{"formula": "amorphous indium zinc oxide with an atomic In:Zn ratio of 1:2", "case": "O atom (bonded to 2 In and 2 Zn; 2.94 Å from the defect) at an O vacancy (charge +2; the missing O was bonded to 2 In and 2 Zn; nearest metals Zn at 2.2 Å, In at 2.5 Å, Zn at 2.6 Å, In at 2.6 Å and Zn at 3.3 Å)", "xc": "r2SCAN", "remark": "such values missed their lab check; a learned potential made the glass", "quadrupole coupling C_Q of ¹⁷O [MHz]": -2.47, "field-gradient asymmetry η": 0.89}
{"formula": "m-zirconia", "case": "Pt atom occupying a Zr lattice site, charge -3, spin 1/2, about C1 symmetry, nucleus: Zr with 7 O at 2.08 to 2.31 Å and 1 Pt at 2.79 Å, 2.79 Å from the atom with the most spin", "xc": "HSE06", "remark": "not checked against measurements; this charge is never the stable one", "quadrupole coupling eQVzz/h of ⁹¹Zr [MHz]": 18.0, "field-gradient asymmetry η": 0.68}
{"formula": "monoclinic gallium oxide", "case": "Mg atom occupying a Ga lattice site next to a Ga interstitial, charge +1, spin 1/2, on the Ga site with 6 O at a mean 2.00 Å, about C1 symmetry, nucleus: Ga with 4 O at 1.82 to 2.21 Å and 1 Ga at 2.48 Å, part of the defect and with the most spin", "xc": "r2SCAN on HSE06 geometries", "remark": "this charge is never the stable one; the isotropic part lacks core polarization; in a test radical the isotropic part was over 25% off the all-electron value", "isotropic ⁶⁹Ga hyperfine coupling a [MHz]": 2234, "axial ⁶⁹Ga hyperfine coupling b (A∥ = a + 2b) [MHz]": 71.3}
{"formula": "the gas-phase dissociative electron attachment e⁻ + Pt(CO)2(PMe3) → Pt(CO)2⁻ + PMe3", "xc": "r2SCAN-D4//ωB97X-D3(BJ)", "remark": "not checked against measurements", "thermochemical threshold energy at 0 K [eV]": 0.40}
{"formula": "amorphous In-Ga-Zn oxide (In:Ga:Zn = 10:1:1)", "case": "H atom (neighbours In at 1.92 Å (which has 4 O), In at 1.97 Å (5 O); nearest O at 2.47 and 2.53 Å) at interstitial H (charge -1; as H on metal; nearest metals In at 1.9 Å, In at 2.0 Å, Zn at 2.5 Å, In at 3.0 Å and In at 3.6 Å)", "xc": "LAK on r2SCAN geometries", "remark": "such values missed their lab check, which had only other elements; a learned potential made the glass; usually not the lowest form at this charge", "quadrupole coupling C_Q of ²H [MHz]": 0.035, "field-gradient asymmetry η": 0.68}
{"formula": "CHOH adsorbed on the Ru(10-15) surface with 1.8 preadsorbed EtCp ligands per nm²", "case": "1.69 nm² surface supercell", "xc": "RPBE//rev-vdW-DF2", "remark": "the same calculation in rev-vdW-DF2 missed its lab check on clean surfaces; the clean surface's cell may differ in width", "change in adsorption energy from the clean surface (positive if weaker) [eV]": 0.08}
{"formula": "amorphous indium zinc oxide with an atomic In:Zn ratio of 2:1", "case": "H atom (neighbours In at 1.85 Å (which has 4 O), In at 1.97 Å (3 O); nearest O at 2.43 and 2.56 Å) at an O vacancy with one H 3.1 Å away (charge -1; as H on metal; the missing O was bonded to 3 In; the metals nearest to the vacant site are In at 1.5 Å, In at 2.1 Å, In at 2.4 Å, Zn at 2.4 Å and In at 3.6 Å)", "xc": "r2SCAN", "remark": "such values missed their lab check, which had only other elements; a learned potential made the glass; it may ionize in a larger cell; metals trap two of the electrons, and in HSE06 such forms are almost never as stable as charge +1; includes a lasting rearrangement of the glass", "quadrupole coupling C_Q of ²H [MHz]": 0.053, "field-gradient asymmetry η": 0.31}
{"formula": "Q³ α-cristobalite SiO2(101) surface (4.9 SiOH nm⁻²)", "case": "band of the O-H stretch of weakly hydrogen-bonded OH bonded to Si (the lower in wavenumber of 2 such; one mode per cell) at the reacting site before the step O-H* + Hf(MeCp)2Me(OMe) → O-Hf(MeCp)2Me* + MeOH, 1.6 nm² supercell", "xc": "rev-vdW-DF2", "mean length of the stretching bonds [Å]": 0.981}
{"formula": "hexagonal lanthanum oxide", "sg": "P-3m1", "case": "Hf atom occupying a La lattice site next to a La vacancy, charge -1, spin 1/2, about C1 symmetry, nucleus: La with 7 O at 2.32 to 2.89 Å, 2.65 Å from the atom with the most spin", "xc": "DD-PBE0 on HSE06 geometries", "remark": "this charge is never the stable one; not fully relaxed; the isotropic part lacks core polarization", "isotropic ¹³⁹La hyperfine coupling a [MHz]": -10.0, "axial ¹³⁹La hyperfine coupling b (A∥ = a + 2b) [MHz]": 1.29}
{"formula": "added Rh atom in a-Sc2O3", "case": "charge state q = -1, electron chemical potential at midgap, average over the cells' most stable sites", "xc": "HSE06 on r2SCAN geometries", "remark": "not checked against measurements; a learned potential made the glass; the glass settled further in some cells", "solution energy (against a free Rh atom) [eV]": -1.13}
{"formula": "hexagonal ZnO (P63mc) in which I substitutes for 1.39% of the O (dopant concentration 5.9×10²⁰ cm⁻³)", "case": "periodic dopants in the neutral charge state, lattice vectors of the r2SCAN-relaxed undoped host, spin-orbit effects omitted", "xc": "r2SCAN", "remark": "not checked against measurements", "Fermi level above the conduction band edge [eV]": 0.868}
{"formula": "amorphous Ga-Zn oxide (Ga:Zn = 1:2)", "case": "Ga atom (bonded to 4 O; 3.99 Å from the defect) at an O vacancy holding two H (charge +2; as one H on metal and a hydroxyl; the missing O was bonded to 2 Ga and 1 Zn; nearest metals Ga at 1.9 Å, Ga at 1.9 Å, Ga at 2.9 Å, Zn at 3.0 Å and Zn at 3.3 Å)", "xc": "r2SCAN", "remark": "not checked against measurements; a learned potential made the glass; without the cell's charged background, about 0.2 eV higher per unit of positive charge; with the core hole its sign may differ", "initial-state Ga 1s binding-energy shift (relative to its element's mean in the defect-free film) [eV]": 0.01, "initial-state Ga 1s binding-energy shift (relative to the same atom without the defect) [eV]": 0.23}
{"formula": "monoclinic hafnium oxide", "case": "W atom occupying a Hf lattice site next to H at an interstitial site, charge +1, spin 1, about C1 symmetry, nucleus: O with 1 W at 2.01 Å and 2 Hf at 2.07 to 2.16 Å, 2.01 Å from the atom with the most spin", "xc": "r2SCAN on HSE06 geometries", "quadrupole coupling eQVzz/h of ¹⁷O [MHz]": -2.14, "net spin on the atom (in its Voronoi cell) [electrons]": 0.071}
{"formula": "zinc-blende ZnS", "case": "Na atom occupying a Zn lattice site next to a S vacancy, ground-state structure at each charge state q", "xc": "HSE06", "remark": "not checked against measurements", "relaxation volume (charge -1, Fermi level at the valence band top) [Å³]": -13.8, "relaxation volume (charge -1, Fermi level at the conduction band bottom) [Å³]": -23.9, "slope of the formation energy with tensile biaxial strain in the (001) plane (charge -1, Fermi level at the valence band top) [meV/%]": 53, "slope of the formation energy with tensile strain under uniaxial stress along [110] (charge -1, Fermi level at the valence band top, minimum over orientations) [meV/%]": 7, "slope of the formation energy with tensile strain under uniaxial stress along [110] (charge -1, Fermi level at the valence band top, maximum over orientations) [meV/%]": 47}
{"formula": "IrCp(CO)2 adsorbed on Ir(100)", "xc": "RPBE//rev-vdW-DF2", "remark": "the same calculation in rev-vdW-DF2 missed its lab check; an adsorbate's ring lies on the surface, and has nearly left its metal", "adsorption energy (negative if bound) [eV]": -2.49, "formation energy (against Ir(s), CH4(g), H2O(g) and H2(g)) [eV]": 8.21}
{"formula": "titanium (Ti)", "sg": "P6_3/mmc", "case": "unsupported Ø 0.79 nm nanowire with [0001] axial orientation, made, 13 atoms per period", "xc": "r2SCAN", "remark": "partly reconstructed from the ideal cut; magnetic here, unlike the bulk, perhaps spuriously", "mean change in bond length on relaxing from the ideal cut [%]": -0.9, "largest distance between nuclei across the wire [Å]": 6.4}
{"formula": "gaseous IrMeCl2", "case": "name: dichloro(methyl)iridium", "xc": "G0W0@ωB97X-D3(BJ)//ωB97X-D3(BJ)", "remark": "not checked against measurements", "binding energy of occupied level 19 (counted from the highest, with levels of like energy grouped) [eV]": 24.6, "binding energy of occupied level 20 (counted from the highest, with levels of like energy grouped) [eV]": 25.3}
{"formula": "wurtzite AlN", "sg": "P63mc", "case": "C on N's site next to Ti on Al's site, charge -1, Cs symmetry", "xc": "r2SCAN", "mean distance from C to 3 Al neighbours (for the defect's C) [Å]": 1.904, "net spin moment [μB]": 1}
{"formula": "gas-phase reaction Mo(thd)3 + NH3 → Mo(NH2)(thd)2 + Hthd", "case": "thd: 2,2,6,6-tetramethyl-3,5-heptanedionato", "xc": "ωB97M(2)//ωB97M-V", "remark": "not checked against measurements; a lower saddle may have been missed; the barrier from the reactants' complex may be much higher", "activation enthalpy at 298 K (one step, from separated reactants) [kJ/mol]": 187.2}
{"formula": "subsurface interstitial F under the Si/Ti-terminated C54-TiSi2(131) surface", "case": "axes a < b < c, 1.4 F atoms/nm², most stable site up to 2.15 Å deep", "xc": "rev-vdW-DF2", "remark": "a host atom moved far off its site; metastable, as a structure with a displaced host atom lies lower", "height of F above the clean surface's top atoms [Å]": -0.90, "distance from F to the nearest Si [Å]": 1.97, "distance from F to the nearest Ti [Å]": 2.04, "Bader charge of F [e]": -0.87}
{"formula": "amorphous indium gallium oxide with an atomic In:Ga ratio of 1:2", "case": "O atom (bonded to 2 In and 1 Ga; to 1 In and 2 Ga without the defect; 1.75 Å from the defect) at an O vacancy (charge +2; the missing O was bonded to 1 In and 2 Ga; nearest metals In at 2.1 Å, Ga at 2.2 Å, Ga at 2.4 Å, Ga at 3.0 Å and Ga at 3.7 Å)", "xc": "r2SCAN", "remark": "such values missed their lab check; a learned potential made the glass; includes a lasting rearrangement of the glass", "quadrupole coupling C_Q of ¹⁷O [MHz]": 5.25, "field-gradient asymmetry η": 0.69}
{"formula": "Ni-adatom defect on free-standing monolayer GeSe in the puckered phase", "xc": "HSE06", "remark": "depends on the cell's size; an unsure charge correction; such values missed their lab check", "transition level above valence band (+2/+1) [eV]": -0.42, "transition level below conduction band (+2/+1) [eV]": 2.33, "transition level relative to the vacuum level (+2/+1) [eV]": -5.54}
{"formula": "the aqueous cleavage of the Ge-O bond of Ge(SiH3)3-OH (a cluster model of SiGe) by F⁻", "case": "3 further explicit waters, etchant at 1 mol/L, associative path", "xc": "PBE0-D3(BJ)/SMD//B3LYP-D4", "remark": "this method missed its lab check; in ωB97M-V/SMD it lies below a neighboring minimum, so is no barrier from that side", "Gibbs energy of the second transition state relative to the separated reactants (H transfer, 25 °C) [kJ/mol]": 69.2, "Gibbs energy of the third transition state relative to the separated reactants (Ge-O breaks and H transfer, 25 °C) [kJ/mol]": 79.8}
{"formula": "homogeneous gas reaction in which PtCl2(CO)2 oxidatively adds SiHCl3 to afford PtH(SiCl3)Cl2(CO)2", "xc": "PW6B95-D3(BJ)//ωB97X-D3(BJ)", "remark": "the same calculation in ωB97M-V missed its lab check on transition metals' reaction enthalpies", "reaction enthalpy at 298 K [kJ/mol]": 41.7}